Crystal; Symmetry; Functional; Theoretical VBM–CBM gap [eV]
Cl1 S1 Y1; Pmmn, no. 59; hybrid DFT (HSE06); 3.90